First-principles data

Q: What does PBEsol on HSE06 geometries give for the Y–Y complex (Y$_{\mathrm{Al}}$–Y$_{\mathrm{Al}}$) in α-aluminum oxide (charge +1, spin 1/2, about C1 symmetry, nucleus: Al with 6 O at 1.82 to 2.01 Å, 2.01 Å from the atom with the most spin)?
A: The ²⁷Al C$_{Q}$ is 5.58 MHz and the ∫(ρ↑ − ρ↓) dV over the atom's Voronoi cell is 0.002 electrons.